Relaxed structures from a DFT study of P on Si's site at the C core of the Lomer edge dislocation in SiC (F-43m)

They can include metastable forms and reference structures, such as a clean host or a free molecule. Learned potentials proposed many of the starting structures, and made any amorphous part.

The defect in the dipole's cell (C280PSi279, net moment 1 μB), relaxed in r2SCAN:
560
Lattice="15.3561 -15.482 -1.5404 15.3562 15.482 1.5401 0 0 12.3218" pbc="T T T"
Si 15.316 -13.82 0
C 13.914 -12.652 0.001
C 16.967 -12.725 0
Si 15.749 -9.397 0.001
Si 18.829 -9.443 0.001
Si 12.738 -9.321 0.002
Si 9.721 -9.204 0.013
C 20.432 -8.354 0
C 14.273 -8.267 0
C 17.313 -8.306 0
C 8.187 -8.195 -0.001
C 11.262 -8.218 -0.008
Si 6.649 -5.157 0.001
Si 9.727 -5.156 0.001
Si 12.736 -5.07 0
Si 15.734 -4.989 0
Si 18.823 -4.951 0.001
Si 21.965 -4.885 0.001
Si 25.119 -4.885 0
C 8.188 -4.176 0
C 5.178 -4.058 0
C 11.197 -4.058 0
C 14.165 -3.907 0
C 17.217 -3.861 0
C 20.341 -3.792 0.001
C 26.747 -3.79 0
C 23.543 -3.694 0
Si 7.038 -1.038 0
Si 9.339 -1.035 0
Si 4.178 -0.676 0
Si 12.202 -0.675 0
Si 1.126 -0.583 0
Si 15.252 -0.583 0
Si 18.354 -0.52 0
Si 28.734 -0.518 0
Si 21.545 -0.38 0.001
Si 25.54 -0.377 0
C 15.067 -14.905 1.541
Si 14.078 -11.565 1.542
Si 17.126 -11.631 1.541
C 18.76 -10.561 1.541
C 15.664 -10.49 1.541
C 12.677 -10.376 1.54
Si 8.187 -7.178 1.544
Si 11.271 -7.188 1.539
Si 14.289 -7.196 1.54
Si 17.327 -7.192 1.541
Si 20.436 -7.203 1.541
Si 23.543 -7.208 1.54
C 6.641 -6.178 1.539
C 9.734 -6.178 1.539
C 12.775 -6.123 1.538
C 15.788 -6.084 1.54
C 18.868 -6.076 1.541
C 21.989 -6.037 1.541
Si 8.189 -3.171 1.541
Si 5.25 -3.015 1.541
Si 11.127 -3.013 1.54
Si 14.043 -2.82 1.54
Si 17.097 -2.758 1.541
Si 20.254 -2.668 1.542
Si 26.831 -2.668 1.541
Si 23.54 -2.54 1.541
C 6.771 -2.049 1.541
C 9.604 -2.047 1.54
C 3.929 -1.758 1.541
C 12.448 -1.758 1.54
C 15.468 -1.671 1.54
C 18.563 -1.612 1.541
C 28.527 -1.611 1.54
C 21.774 -1.481 1.542
C 25.314 -1.479 1.541
Si 6.236 1.436 1.541
Si 10.145 1.436 1.54
Si 3.049 1.599 1.541
Si 13.329 1.598 1.539
Si 16.415 1.661 1.54
Si 19.43 1.754 1.541
Si 27.655 1.755 1.542
Si 22.243 2.074 1.53
Si 24.841 2.075 1.529
C 8.187 2.409 1.54
C 4.779 2.655 1.541
C 11.598 2.656 1.539
C 14.765 2.758 1.539
C 17.817 2.83 1.54
C 20.703 3.046 1.541
C 26.383 3.046 1.541
C 23.543 3.34 1.484
Si 6.623 5.944 1.54
Si 9.753 5.943 1.54
Si 12.902 6.038 1.539
Si 15.982 6.084 1.54
Si 18.991 6.16 1.542
C 8.188 7.11 1.54
C 11.299 7.129 1.54
C 14.418 7.178 1.539
C 17.457 7.216 1.539
C 20.468 7.264 1.532
Si 18.996 10.411 1.54
Si 12.908 10.532 1.54
Si 15.998 10.493 1.54
C 14.516 11.623 1.54
C 17.567 11.575 1.54
Si 22.009 6.278 1.554
Si 15.317 -13.82 3.081
C 13.917 -12.652 3.081
C 16.969 -12.725 3.081
Si 15.751 -9.396 3.081
Si 18.831 -9.443 3.081
Si 12.741 -9.319 3.082
Si 9.729 -9.208 3.084
C 20.433 -8.354 3.081
C 14.277 -8.265 3.081
C 17.315 -8.305 3.081
C 8.187 -8.198 3.08
C 11.269 -8.211 3.079
Si 6.649 -5.16 3.081
Si 9.727 -5.159 3.081
Si 12.736 -5.072 3.08
Si 15.735 -4.989 3.081
Si 18.823 -4.95 3.081
Si 21.966 -4.885 3.081
Si 25.119 -4.884 3.081
C 8.188 -4.178 3.08
C 5.178 -4.06 3.08
C 11.197 -4.059 3.08
C 14.165 -3.909 3.08
C 17.217 -3.861 3.081
C 20.341 -3.791 3.082
C 26.746 -3.79 3.081
C 23.543 -3.693 3.081
Si 7.038 -1.038 3.081
Si 9.339 -1.036 3.08
Si 4.178 -0.676 3.081
Si 12.202 -0.675 3.08
Si 1.126 -0.583 3.081
Si 15.252 -0.583 3.08
Si 18.354 -0.519 3.081
Si 28.734 -0.517 3.081
Si 21.548 -0.367 3.078
Si 25.537 -0.365 3.078
C 5.897 0.377 3.081
C 10.482 0.377 3.08
C 2.798 0.515 3.081
C 13.58 0.516 3.079
C 16.667 0.577 3.08
C 19.762 0.675 3.08
C 27.326 0.676 3.081
C 22.725 1.083 3.071
C 24.362 1.084 3.071
Si 8.188 3.579 3.08
Si 4.909 3.762 3.081
Si 11.468 3.763 3.079
Si 14.606 3.85 3.08
Si 17.652 3.916 3.081
Si 20.601 4.096 3.084
Si 26.484 4.097 3.084
Si 23.542 4.293 3.08
C 6.596 4.782 3.081
C 9.778 4.782 3.08
C 12.971 4.922 3.079
C 16.066 4.993 3.08
C 19.053 5.106 3.08
C 22.012 5.263 3.079
C 25.073 5.263 3.079
Si 11.295 8.278 3.08
Si 14.404 8.289 3.08
Si 17.442 8.285 3.08
Si 20.46 8.293 3.08
C 9.742 9.446 3.08
C 12.863 9.408 3.08
C 15.944 9.399 3.08
C 18.956 9.359 3.078
Si 14.635 12.723 3.081
Si 17.69 12.661 3.08
C 16.266 13.812 3.08
C 15.068 -14.905 4.621
Si 14.078 -11.564 4.621
Si 17.126 -11.631 4.621
C 18.76 -10.561 4.621
C 15.665 -10.49 4.621
C 12.678 -10.375 4.621
Si 8.187 -7.182 4.621
Si 11.274 -7.187 4.621
Si 14.29 -7.195 4.621
Si 17.328 -7.191 4.622
Si 20.436 -7.203 4.621
Si 23.543 -7.207 4.621
C 6.64 -6.178 4.621
C 9.734 -6.179 4.621
C 12.777 -6.121 4.621
C 15.789 -6.083 4.621
C 18.869 -6.075 4.622
C 21.989 -6.037 4.622
Si 8.189 -3.173 4.621
Si 5.25 -3.016 4.621
Si 11.127 -3.014 4.62
Si 14.043 -2.821 4.621
Si 17.098 -2.758 4.621
Si 20.255 -2.664 4.621
Si 26.83 -2.665 4.62
Si 23.54 -2.536 4.621
C 6.771 -2.05 4.621
C 9.604 -2.048 4.62
C 3.929 -1.759 4.621
C 12.448 -1.759 4.62
C 15.468 -1.672 4.621
C 18.563 -1.612 4.621
C 28.527 -1.61 4.621
C 21.776 -1.475 4.62
C 25.312 -1.473 4.619
Si 6.237 1.436 4.621
Si 10.145 1.436 4.62
Si 3.05 1.598 4.621
Si 13.328 1.598 4.62
Si 16.414 1.661 4.62
Si 19.431 1.757 4.622
Si 27.654 1.758 4.622
Si 22.249 2.085 4.622
Si 24.835 2.086 4.621
C 8.187 2.409 4.62
C 4.78 2.655 4.621
C 11.597 2.656 4.619
C 14.763 2.758 4.62
C 17.814 2.83 4.62
C 20.699 3.047 4.621
C 26.388 3.048 4.621
C 23.543 3.321 4.612
Si 6.623 5.944 4.621
Si 9.752 5.943 4.62
Si 12.9 6.039 4.62
Si 15.979 6.084 4.62
Si 18.989 6.162 4.622
Si 22 6.274 4.624
C 8.188 7.11 4.621
C 11.298 7.129 4.62
C 14.416 7.178 4.62
C 17.453 7.217 4.62
C 20.461 7.271 4.62
Si 18.996 10.409 4.62
Si 12.908 10.532 4.621
Si 15.998 10.492 4.62
C 14.516 11.623 4.621
C 17.567 11.574 4.62
Si 15.317 -13.82 6.161
C 13.917 -12.652 6.161
C 16.969 -12.725 6.161
Si 15.751 -9.396 6.161
Si 18.831 -9.443 6.161
Si 12.741 -9.319 6.16
Si 9.729 -9.208 6.158
C 20.433 -8.354 6.161
C 14.277 -8.265 6.162
C 17.315 -8.305 6.162
C 8.187 -8.198 6.162
C 11.269 -8.211 6.163
Si 6.648 -5.16 6.161
Si 9.727 -5.159 6.16
Si 12.736 -5.072 6.162
Si 15.735 -4.989 6.162
Si 18.824 -4.949 6.162
Si 21.966 -4.883 6.162
Si 25.118 -4.882 6.161
C 8.188 -4.178 6.161
C 5.178 -4.06 6.162
C 11.197 -4.059 6.161
C 14.165 -3.908 6.162
C 17.217 -3.86 6.162
C 20.342 -3.788 6.162
C 26.745 -3.787 6.161
C 23.543 -3.691 6.161
Si 7.038 -1.038 6.161
Si 9.339 -1.036 6.16
Si 4.178 -0.676 6.161
Si 12.201 -0.675 6.16
Si 1.127 -0.583 6.161
Si 15.252 -0.584 6.161
Si 18.354 -0.518 6.161
Si 28.734 -0.516 6.161
Si 21.548 -0.368 6.162
Si 25.537 -0.366 6.161
C 5.897 0.377 6.161
C 10.481 0.377 6.16
C 2.799 0.515 6.162
C 13.579 0.515 6.16
C 16.666 0.576 6.16
C 19.76 0.674 6.161
C 27.327 0.675 6.162
C 22.724 1.072 6.162
C 24.362 1.072 6.161
Si 8.188 3.579 6.161
Si 4.909 3.762 6.162
Si 11.467 3.763 6.16
Si 14.605 3.85 6.16
Si 17.651 3.916 6.16
Si 20.602 4.098 6.161
Si 26.483 4.099 6.161
Si 23.542 4.287 6.162
C 6.596 4.782 6.161
C 9.778 4.782 6.16
C 12.97 4.922 6.16
C 16.065 4.993 6.16
C 19.051 5.107 6.161
C 22.012 5.265 6.161
C 25.073 5.265 6.161
Si 11.294 8.279 6.161
Si 14.403 8.29 6.16
Si 17.441 8.286 6.161
Si 20.457 8.295 6.161
C 9.742 9.446 6.161
C 12.862 9.408 6.161
C 15.943 9.4 6.161
C 18.954 9.362 6.161
Si 14.635 12.724 6.161
Si 17.691 12.66 6.161
C 16.267 13.811 6.161
C 15.067 -14.905 7.702
Si 14.078 -11.565 7.7
Si 17.126 -11.631 7.701
C 18.76 -10.562 7.702
C 15.664 -10.49 7.702
C 12.677 -10.376 7.702
Si 8.187 -7.178 7.698
Si 11.271 -7.188 7.702
Si 14.289 -7.196 7.702
Si 17.327 -7.192 7.702
Si 20.436 -7.203 7.702
Si 23.543 -7.207 7.701
C 6.64 -6.178 7.703
C 9.734 -6.178 7.702
C 12.775 -6.123 7.704
C 15.788 -6.084 7.702
C 18.868 -6.075 7.702
C 21.989 -6.037 7.701
Si 8.188 -3.171 7.701
Si 5.25 -3.015 7.701
Si 11.127 -3.013 7.701
Si 14.043 -2.82 7.701
Si 17.097 -2.757 7.702
Si 20.255 -2.664 7.703
Si 26.83 -2.665 7.702
Si 23.54 -2.536 7.702
C 6.771 -2.049 7.701
C 9.604 -2.047 7.701
C 3.929 -1.758 7.701
C 12.448 -1.758 7.701
C 15.468 -1.671 7.701
C 18.563 -1.612 7.702
C 28.527 -1.61 7.702
C 21.776 -1.474 7.704
C 25.313 -1.473 7.703
Si 6.237 1.436 7.701
Si 10.144 1.436 7.7
Si 3.05 1.598 7.702
Si 13.328 1.598 7.7
Si 16.414 1.661 7.701
Si 19.431 1.757 7.7
Si 27.653 1.758 7.701
Si 22.249 2.085 7.702
Si 24.835 2.086 7.701
C 8.187 2.409 7.701
C 4.78 2.655 7.702
C 11.597 2.656 7.7
C 14.763 2.758 7.7
C 17.814 2.83 7.7
C 20.699 3.047 7.701
C 26.387 3.048 7.701
C 23.543 3.32 7.711
Si 6.623 5.944 7.702
Si 9.752 5.943 7.701
Si 12.9 6.039 7.7
Si 15.979 6.084 7.7
Si 18.988 6.161 7.7
Si 22 6.274 7.698
C 8.188 7.11 7.701
C 11.298 7.129 7.701
C 14.416 7.178 7.7
C 17.453 7.217 7.701
C 20.461 7.271 7.703
Si 18.996 10.409 7.702
Si 12.907 10.533 7.701
Si 15.997 10.493 7.701
C 14.515 11.623 7.701
C 17.567 11.574 7.702
Si 15.316 -13.82 9.242
C 13.914 -12.652 9.242
C 16.967 -12.725 9.242
Si 15.749 -9.397 9.241
Si 18.829 -9.443 9.242
Si 12.738 -9.321 9.24
Si 9.721 -9.204 9.229
C 20.432 -8.354 9.242
C 14.273 -8.267 9.242
C 17.313 -8.306 9.242
C 8.187 -8.195 9.243
C 11.262 -8.218 9.25
Si 6.649 -5.157 9.241
Si 9.727 -5.156 9.241
Si 12.736 -5.07 9.242
Si 15.734 -4.988 9.242
Si 18.823 -4.95 9.242
Si 21.966 -4.884 9.242
Si 25.119 -4.884 9.241
C 8.188 -4.176 9.241
C 5.178 -4.058 9.242
C 11.197 -4.058 9.241
C 14.165 -3.907 9.242
C 17.217 -3.861 9.242
C 20.341 -3.791 9.242
C 26.747 -3.79 9.241
C 23.543 -3.693 9.241
Si 7.038 -1.038 9.241
Si 9.339 -1.035 9.241
Si 4.178 -0.676 9.242
Si 12.202 -0.675 9.241
Si 1.126 -0.583 9.242
Si 15.252 -0.583 9.241
Si 18.354 -0.519 9.242
Si 28.734 -0.517 9.242
Si 21.547 -0.367 9.245
Si 25.537 -0.365 9.244
C 5.897 0.377 9.242
C 10.482 0.377 9.241
C 2.798 0.515 9.242
C 13.58 0.516 9.24
C 16.667 0.577 9.241
C 19.761 0.675 9.241
C 27.326 0.676 9.242
Si 8.188 3.579 9.241
Si 4.909 3.762 9.242
Si 11.468 3.763 9.24
Si 14.606 3.85 9.24
Si 17.651 3.916 9.24
Si 20.601 4.096 9.238
Si 26.484 4.097 9.238
Si 23.542 4.293 9.244
C 6.596 4.782 9.242
C 9.778 4.782 9.241
C 12.971 4.922 9.24
C 16.066 4.993 9.24
C 19.053 5.106 9.242
C 22.012 5.263 9.243
C 25.073 5.263 9.243
Si 11.294 8.279 9.241
Si 14.404 8.29 9.241
Si 17.442 8.285 9.241
Si 20.46 8.293 9.243
C 9.742 9.446 9.241
C 12.863 9.408 9.241
C 15.944 9.399 9.242
C 18.956 9.359 9.244
Si 14.635 12.724 9.242
Si 17.69 12.661 9.242
C 16.266 13.812 9.242
C 22.725 1.083 9.252
C 24.362 1.084 9.252
C 15.066 -14.905 10.782
Si 14.071 -11.566 10.782
Si 17.122 -11.632 10.782
C 18.757 -10.562 10.782
C 15.657 -10.49 10.782
C 12.66 -10.375 10.782
Si 8.187 -7.174 10.782
Si 11.271 -7.183 10.782
Si 14.288 -7.195 10.782
Si 17.327 -7.192 10.782
Si 20.436 -7.203 10.782
Si 23.543 -7.208 10.782
C 6.641 -6.175 10.782
C 9.734 -6.175 10.782
C 12.776 -6.121 10.782
C 15.787 -6.084 10.782
C 18.868 -6.076 10.782
C 21.988 -6.037 10.782
Si 8.189 -3.171 10.782
Si 5.25 -3.014 10.782
Si 11.127 -3.012 10.782
Si 14.043 -2.82 10.782
Si 17.097 -2.758 10.782
Si 20.254 -2.668 10.782
Si 26.832 -2.668 10.781
Si 23.54 -2.54 10.782
C 6.771 -2.048 10.782
C 9.604 -2.047 10.781
C 3.929 -1.758 10.782
C 12.448 -1.758 10.781
C 15.468 -1.671 10.782
C 18.563 -1.612 10.782
C 28.527 -1.611 10.782
C 21.774 -1.481 10.781
C 25.315 -1.479 10.781
Si 6.237 1.437 10.782
Si 10.145 1.436 10.781
Si 3.049 1.599 10.782
Si 13.329 1.598 10.781
Si 16.415 1.661 10.781
Si 19.43 1.754 10.781
Si 27.654 1.755 10.781
Si 22.243 2.073 10.793
Si 24.842 2.074 10.792
C 8.187 2.409 10.781
C 4.779 2.655 10.782
C 11.598 2.656 10.78
C 14.765 2.758 10.78
C 17.817 2.83 10.781
C 20.703 3.046 10.782
C 26.383 3.046 10.782
C 23.543 3.34 10.839
Si 6.623 5.944 10.782
Si 9.753 5.943 10.781
Si 12.902 6.038 10.781
Si 15.981 6.084 10.78
Si 18.991 6.16 10.78
Si 22.008 6.278 10.769
C 8.188 7.11 10.782
C 11.299 7.129 10.781
C 14.418 7.178 10.781
C 17.457 7.216 10.782
C 20.468 7.264 10.79
Si 18.996 10.411 10.782
Si 12.908 10.532 10.781
Si 15.998 10.493 10.782
C 14.516 11.623 10.782
C 17.567 11.575 10.782
C 5.896 0.377 12.322
C 10.482 0.377 12.321
C 2.798 0.515 12.323
C 13.58 0.516 12.321
C 16.667 0.576 12.321
C 19.762 0.673 12.321
C 27.326 0.675 12.322
C 22.723 1.061 12.322
C 24.363 1.062 12.322
Si 8.188 3.578 12.322
Si 4.908 3.762 12.322
Si 11.469 3.762 12.321
Si 14.609 3.85 12.321
Si 17.659 3.914 12.321
Si 20.603 4.08 12.322
Si 26.481 4.082 12.322
P 23.542 4.278 12.322
C 6.595 4.782 12.322
C 9.779 4.782 12.321
C 12.974 4.922 12.321
C 16.073 4.993 12.321
C 19.069 5.107 12.322
C 22.068 5.233 12.322
C 25.018 5.233 12.322
Si 11.295 8.278 12.321
Si 14.404 8.289 12.321
Si 17.443 8.286 12.322
Si 20.459 8.298 12.322
C 9.743 9.446 12.322
C 12.864 9.408 12.321
C 15.944 9.399 12.322
C 18.955 9.362 12.322
Si 14.635 12.724 12.322
Si 17.69 12.661 12.322
C 16.266 13.812 12.322
